Relaxed structures from a DFT study of interstitial H in amorphous InGaZnO4 of low density (5.24 g/cm³)

They can include metastable forms and reference structures, such as a clean host or a free molecule. Learned potentials proposed many of the starting structures, and made any amorphous part.

A periodic cell (Ga24HIn24O96Zn24, charge +1), relaxed in r2SCAN:
169
Lattice="13.4327 0 0 0 13.4327 0 0 0 13.4327" pbc="T T T"
O 3.099 0.438 0.014
O 5.356 11.931 0.012
Zn 6.843 3.299 0.266
O 1.818 2.919 0.359
Zn 7.24 12.416 0.398
Ga 3.537 2.211 0.559
O 4.326 5.959 0.555
Zn 5.06 10.015 0.573
In 1.459 9.929 0.843
O 13.201 5.124 0.911
In 9.557 6.233 0.92
O 9.831 8.277 0.868
O 12.784 9.525 1.011
Ga 8.408 9.347 1.225
In 6.186 6.253 1.444
O 6.919 8.257 1.477
O 3.314 10.69 1.453
In 4.157 12.84 1.492
Ga 1.024 3.99 1.649
In 13.079 7.215 1.572
Zn 3.096 6.622 1.864
O 4.29 1.495 2.08
O 6.945 2.919 2.149
O 1.607 7.894 2.113
O 6.521 13.184 2.108
O 8.091 5.701 2.21
O 11.175 6.071 2.423
Zn 11.698 4.197 2.546
O 13.208 3.042 2.644
O 2.211 4.984 2.593
Ga 6.019 1.5 2.73
O 5.534 10.373 2.671
Ga 12.518 10.054 2.774
O 8.283 10.307 2.797
O 4.788 7.289 2.919
O 0.874 10.604 3.009
Ga 6.144 8.66 3.09
O 10.121 3.343 3.165
Ga 3.779 10.607 3.3
O 12.439 8.241 3.391
In 8.119 4.053 3.491
O 3.453 12.44 3.476
O 11.25 11.037 3.583
In 6.995 11.76 3.573
Zn 1.463 8.781 3.823
Ga 10.975 7.192 3.938
O 0.031 0.164 3.962
O 9.332 7.944 4.031
Zn 1.402 12.235 4.052
Ga 0.08 1.998 4.159
Zn 2.147 4.52 4.423
In 9.574 10.029 4.424
O 5.916 1.151 4.507
O 3.39 9.306 4.481
Zn 11.871 12.642 4.543
Ga 10.299 2.252 4.639
O 1.69 2.656 4.716
O 6.923 5.261 4.672
O 10.334 0.407 4.908
O 6.419 8.334 4.852
Zn 7.861 6.949 4.952
Zn 4.383 13.275 5.034
O 8.501 2.652 5.083
In 4.5 7.435 5.09
O 12.049 2.603 5.249
O 8.393 11.63 5.191
O 5.674 11.825 5.241
O 4.037 5.397 5.403
O 0.993 8.761 5.631
O 11.414 6.734 5.672
Ga 7.039 1.826 5.805
O 1.146 5.49 5.844
O 2.091 11.71 5.795
In 13.368 7.131 6.118
Zn 5.898 4.852 6.214
O 10.302 9.539 6.301
O 12.344 11.821 6.314
Zn 2.044 1.875 6.425
Ga 7.05 11.995 6.434
Ga 9.57 0.207 6.56
O 3.726 0.724 6.575
In 2.64 9.798 6.569
O 7.709 0.356 6.724
O 8.467 6.696 6.739
O 5.994 2.942 6.828
Zn 10.082 7.684 6.89
O 3.637 7.926 6.966
O 0.481 0.977 7.065
In 2.812 5.235 7.064
Ga 11.081 10.885 7.216
In 0.696 12.303 7.203
In 12.335 2.282 7.322
O 10.15 1.832 7.393
O 3.027 3.243 7.455
Ga 4.5 2.174 7.564
O 10.044 12.332 7.786
O 5.809 5.663 8.042
O 1.087 10.216 8.113
O 3.907 11.02 8.145
O 7.026 11.37 8.098
O 13.074 7.525 8.207
Zn 3.629 12.996 8.217
O 12.917 3.936 8.507
In 7.473 7.042 8.481
O 11.533 9.986 8.786
O 2.345 5.991 8.883
O 9.472 7.93 8.889
Ga 13.215 9.216 8.933
Zn 5.626 10.271 8.869
Ga 9.21 2.189 8.954
In 4.204 7.35 8.963
O 6.009 8.387 8.997
O 1.773 12.736 8.978
O 4.411 1.17 9.085
Zn 8.448 12.104 9.077
Zn 6.667 4.276 9.243
In 0.14 5.795 9.219
O 12.204 1.542 9.371
O 7.496 2.534 9.433
Zn 10.995 13.363 9.602
In 2.44 10.764 9.729
Zn 0.375 0.44 9.772
O 9.142 0.426 9.774
Ga 10.101 9.389 9.855
Ga 11.95 3.357 10.062
O 8.151 5.588 10.081
O 3.21 8.894 10.109
O 12.505 12.39 10.108
O 10.116 3.255 10.151
O 11.749 5.463 10.312
O 5.191 4.08 10.443
O 9.165 10.866 10.376
In 9.98 6.525 10.535
Zn 2.605 5.177 10.693
O 0.232 9.509 10.712
O 5.874 10.927 10.756
In 4.447 2.221 10.88
O 2.567 3.288 11.069
O 3.994 6.568 11.079
In 7.7 1.115 11.224
O 0.86 6.033 11.204
O 10.571 8.369 11.284
O 3.221 12.03 11.281
H 5.761 10.129 11.355
O 5.679 0.565 11.465
Zn 8.828 4.149 11.479
O 1.031 0.861 11.564
Ga 5.025 12.294 11.641
O 12.93 3.382 11.688
In 12.724 11.172 11.706
Zn 0.663 7.903 11.798
Ga 3.661 8.296 11.831
Ga 1.144 2.636 12.016
In 5.096 5.151 12.212
Ga 9.229 11.354 12.17
In 12.458 5.365 12.349
Ga 1.987 12.941 12.334
O 8.085 2.699 12.425
O 8.427 13.002 12.442
O 10.155 5.409 12.549
O 5.166 8.991 12.493
O 10.946 10.886 12.653
O 2.141 8.546 12.841
O 4.844 2.995 12.991
O 12.551 7.38 12.981
O 0.903 11.597 12.955
Zn 11.222 8.924 13.079
O 6.934 5.227 13.169
O 8.074 10.62 13.418

A periodic cell (Ga24HIn24O96Zn24, charge +1), relaxed in HSE06:
169
Lattice="13.4327 0 0 0 13.4327 0 0 0 13.4327" pbc="T T T"
O 3.073 0.423 0.043
O 5.347 11.964 0.013
O 1.827 2.913 0.347
Zn 6.839 3.306 0.258
Zn 7.246 12.415 0.407
Ga 3.541 2.192 0.553
O 4.323 5.928 0.588
Zn 5.039 10.043 0.556
In 1.458 9.924 0.838
O 13.18 5.098 0.896
In 9.582 6.235 0.938
O 9.822 8.268 0.865
O 12.795 9.519 0.998
Ga 8.4 9.335 1.216
In 6.191 6.25 1.429
O 6.922 8.237 1.469
O 3.302 10.697 1.452
In 4.144 12.837 1.498
Ga 1 3.959 1.619
In 13.102 7.189 1.568
Zn 3.108 6.587 1.918
O 4.311 1.477 2.063
O 6.952 2.901 2.142
O 1.607 7.87 2.112
O 6.544 13.167 2.126
O 8.09 5.663 2.164
O 11.182 6.05 2.435
Zn 11.675 4.162 2.51
O 13.195 3.015 2.631
O 2.135 4.971 2.609
Ga 6.035 1.482 2.724
O 5.53 10.36 2.656
Ga 12.517 10.031 2.756
O 8.278 10.277 2.794
O 4.801 7.277 2.939
O 0.868 10.585 2.996
O 10.107 3.301 3.133
Ga 6.14 8.647 3.071
Ga 3.785 10.605 3.291
O 12.453 8.219 3.364
In 8.124 4.036 3.468
O 3.454 12.433 3.472
O 11.245 10.996 3.571
In 6.999 11.728 3.565
Zn 1.468 8.782 3.816
O 13.429 0.122 3.926
Ga 11 7.179 3.942
O 9.364 7.931 4.037
Zn 1.392 12.217 4.036
Ga 0.028 1.943 4.137
Zn 1.869 4.485 4.4
In 9.57 10.009 4.416
O 5.913 1.168 4.5
O 3.389 9.318 4.476
Zn 11.843 12.605 4.539
Ga 10.285 2.229 4.615
O 1.618 2.615 4.708
O 7.013 5.24 4.694
O 6.444 8.356 4.83
O 10.33 0.394 4.922
Zn 7.877 6.957 4.966
Zn 4.408 13.285 5.021
O 8.505 2.634 5.065
In 4.535 7.503 5.13
O 12.025 2.584 5.239
O 8.39 11.601 5.167
O 5.694 11.834 5.227
O 4.166 5.504 5.513
O 1.01 8.741 5.629
O 11.437 6.748 5.68
Ga 7.044 1.826 5.795
O 2.058 11.702 5.794
O 1.148 5.512 5.865
In 13.371 7.151 6.147
Zn 5.97 4.877 6.248
O 10.297 9.551 6.297
O 12.342 11.807 6.319
Zn 2.034 1.859 6.414
Ga 7.072 11.989 6.417
Ga 9.577 0.227 6.58
O 3.723 0.729 6.558
In 2.62 9.816 6.568
O 7.718 0.351 6.701
O 6.003 2.933 6.818
O 8.451 6.748 6.767
Zn 10.078 7.701 6.898
O 0.45 0.973 7.031
In 2.845 5.227 7.033
O 3.674 8.03 6.991
Ga 11.073 10.887 7.22
In 0.683 12.311 7.196
In 12.329 2.289 7.315
O 10.151 1.842 7.415
O 3.022 3.243 7.406
Ga 4.498 2.185 7.532
O 10.051 12.341 7.788
O 5.871 5.673 8.087
O 1.091 10.224 8.136
O 3.919 11.059 8.148
O 7.048 11.37 8.08
O 13.099 7.532 8.222
Zn 3.622 13.029 8.216
O 12.899 3.949 8.493
In 7.481 7.059 8.519
O 2.36 5.994 8.839
O 11.53 9.98 8.781
O 9.478 7.935 8.916
Zn 5.645 10.285 8.86
Ga 9.212 2.196 8.976
In 4.197 7.385 8.964
O 6.006 8.394 9.013
Ga 13.218 9.228 8.951
O 1.757 12.745 8.958
O 4.399 1.21 9.068
Zn 8.463 12.096 9.08
In 0.137 5.794 9.212
Zn 6.693 4.303 9.302
O 12.217 1.551 9.358
O 7.508 2.546 9.466
Zn 10.997 13.388 9.622
In 2.477 10.793 9.705
Zn 0.369 0.43 9.795
O 9.136 0.432 9.785
Ga 10.111 9.39 9.871
Ga 11.96 3.357 10.055
O 8.184 5.603 10.112
O 3.188 8.912 10.11
O 10.135 3.247 10.165
O 12.489 12.404 10.158
O 11.75 5.47 10.313
O 9.174 10.864 10.389
O 5.185 4.099 10.465
In 9.992 6.533 10.55
Zn 2.609 5.186 10.653
O 0.171 9.497 10.737
O 5.855 10.945 10.757
In 4.455 2.241 10.86
O 2.573 3.296 11.058
O 3.982 6.582 11.084
In 7.705 1.121 11.238
O 0.856 6.036 11.176
O 10.57 8.367 11.296
H 5.741 10.148 11.349
O 3.215 12.054 11.273
O 5.68 0.578 11.433
Zn 8.871 4.139 11.51
O 1.043 0.867 11.571
Ga 5.019 12.317 11.639
O 12.947 3.391 11.671
In 12.719 11.172 11.728
Zn 0.654 7.901 11.803
Ga 3.647 8.31 11.824
Ga 1.157 2.642 12.002
In 5.059 5.154 12.228
Ga 9.233 11.357 12.18
In 12.46 5.363 12.338
Ga 1.979 12.939 12.344
O 8.101 2.69 12.439
O 8.424 13.001 12.443
O 5.144 9.013 12.483
O 10.173 5.412 12.572
O 10.946 10.885 12.661
O 2.132 8.558 12.836
O 4.829 2.98 12.979
O 12.559 7.357 12.999
O 0.901 11.595 12.956
Zn 11.223 8.914 13.09
O 6.893 5.223 13.155
O 8.079 10.622 13.425
